Simulation summary

| Formula | Symmetry | Theory | Result |
|---|---|---|---|
| tetragonal LaY3Mg4 | P4/mmm, tetragonal | r²SCAN | g(EF) 0.96 per eV per atom |
| BaSrCaBr6 | P-31c | HSE06 | computed direct band gap 5.82 eV; computed band gap with SOC 5.74 eV |
| cubic Tl2CaNiF6 | Fm-3m, cubic | r²SCAN+U shifted to the HSE06 gap | direct absorption onset at α = 10 μm⁻¹ 5.60 eV; coefficient of direct absorption for 589 nm light 0.00 per μm; photovoltaic efficiency limit of a 0.5 μm film from direct optical transitions 0.0 % |
| monoclinic Ba4AsN | P2/m, monoclinic | r²SCAN+rVV10 | closest Ba–N contact distance 2.78 angstrom; closest Ba–As contact distance 3.16 angstrom |